Calculated properties

Within DFT-PBEsol, the (11-20) surface of InAlN2 (space group P3m1) (8.3 Å film) is found to have a mean nearest-neighbour distance of 1.922 Å, a slab thickness between the outermost nuclei of 7.006 Å and a shortest interatomic distance of 1.815 Å.
Within DFT-PBE, the (100) Sr₂TiSnO₆ surface (space group I4/m, no. 87) (8.5 Å thick layer) is found to have a mean nearest-neighbour distance of 2.054 Å, a slab thickness between the outermost nuclei of 7.897 Å and a shortest interatomic distance of 1.760 Å.
The (11-20) surface of In2GaAl2As5 (space group R3m) (6.2 Å film) was studied in DFT-r2SCAN, where its mean nearest-neighbour distance equals 2.494 Å, its slab thickness between the outermost nuclei equals 4.891 Å and its shortest interatomic distance equals 2.416 Å.
A (100) thin film of ordered Zr₀.₅Ti₀.₅Si (thickness ≈ 8 Å, indices referred to the ordered cell, Nb substituted for the outermost Ti) was studied in DFT-PBE, where its mean nearest-neighbour distance equals 2.515 Å, its geometric thickness (center to center of the outermost atoms) equals 5.823 Å and its distance from a substituted site to the nearest host atom in the film equals 2.500 Å.
Within DFT-PBEsol, the (112̄0) Al₃As₂Sb surface (space group P3m1, no. 156) (8.3 Å thick layer) is found to have a mean nearest-neighbour distance of 2.479 Å, a slab thickness between the outermost nuclei of 7.257 Å and a shortest interatomic distance of 2.432 Å.
Within DFT-PBE, a sheet of Bi2As2S3Te3 is found to have a mean nearest-neighbour distance of 2.671 Å, a geometric thickness (center to center of the outermost atoms) of 7.312 Å, a lattice parameter a of 4.022 Å, a unit-cell edge length b of 7.107 Å and a mean separation ⟨d⟩ between arsenic and its 3 closest neighbors of 2.492 Å.
Within DFT-PBEsol, the (112̄0) Ti₂CO surface (space group R3̄m, no. 166) (9.0 Å thick layer) is found to have a mean nearest-neighbour distance of 2.059 Å, a slab thickness between the outermost nuclei of 7.619 Å and a shortest interatomic distance of 2.012 Å.
Within DFT-PBEsol, the (010) TaNbAsP surface (space group Imm2, no. 44) (6.8 Å thick layer) is found to have a mean nearest-neighbour distance of 2.498 Å, a slab thickness between the outermost nuclei of 5.575 Å and a shortest interatomic distance of 2.452 Å.